| compound | symmetry | method | θ<sub>D</sub> from the mean sound velocity [K] |
|---|---|---|---|
| LiPt<sub>2</sub>Y | I4/mmm, no. 139 | DFT (PBEsol) | 214.4 |